First-principles data

LDA gives a (110)-stacked superlattice of perovskite-structured CaTiO₃ and CaZrO₃ (1 and 1 cation planes in turn, stress-free, space group P21/c, pseudocubic axes a ≤ b, single domain at 0 K and fixed strain) (remark: the same calculation in r2SCAN+rVV10 missed its lab check; r2SCAN+rVV10 overestimates undoped CaTiO3's permittivity) an out-of-plane dielectric constant between fields of ±1 MV/cm of 35.0, an induced dipole moment per unit volume perpendicular to the layers at 1 MV/cm of 3.01 μC cm⁻² and a capacitive energy density with an electric field of 1 MV/cm across the layers of 1.50 J/cm³.
LDA predicts that the Ruddlesden-Popper phase Ba₅Ti₄O₁₃ (stress-free, space group Fmm2, the ideal Ruddlesden-Popper cell's axes a ≤ b, single domain at 0 K and fixed strain) (remark: the same calculation in r2SCAN+rVV10 missed its lab check; seems to include a switch that may be irreversible; the cell is polar, so this may be a frozen ferroelectric's response) has a differential permittivity along b averaged over fields from −1 to +1 MV/cm of 219, an induced polarization along b at 1 MV/cm (stiffer sense) of 5.98 μC cm⁻², a charged energy density for a b-axis field of 1 MV/cm with the dielectrically stiffer polarity of 2.61 J/cm³, an induced polarization along b at 1 MV/cm for the field polarity with the larger response of 32.63 μC cm⁻² and a volumetric capacitive energy density at 1 MV cm⁻¹ along b, for the field sign giving the larger induced polarization of 3.22 J/cm³.